Calculated properties

Formula  Symmetry  Case  Method  Remark  Formation energy per atom [eV atom⁻¹]
In2PAs  R3m  -  PET-OMAD-S (machine-learned potential)  -  -0.20
1T-HfS<sub>2</sub>  P-3m1, no. 164  free-standing 2D crystal, 1 layer  revPBE  doubtful: it includes the strain energy of another functional's geometry  -1.56
MgCd<sub>2</sub>ZnTeS<sub>3</sub>  P1, no. 1  -  PET-OMat-S (machine-learned potential)  -  -0.77
Pb<sub>5</sub>S<sub>4</sub>Se  Immm, no. 71  -  PET-OMat-S (machine-learned potential)  -  -0.55